Within ωB97M-V/SMD//B3LYP-D4, the aqueous cleavage of the Si-N bond of Si(NH2)3-NH2 (a cluster model of silicon nitride) by acid hydrolysis with H3O⁺ (4 further explicit waters, etchant at 1 mol/L, associative path) (remark: this method missed its lab check) is found to have an E_rel of intermediate 4 (adduct, electronic energy, zero at isolated reactants) of -177.1 kJ mol⁻¹, a ΔE_el(separated reactants → TS4, Si–N scission) of -114.9 kJ mol⁻¹ and an E_elec(PC) rel. to isolated reactants of -214.2 kJ mol⁻¹.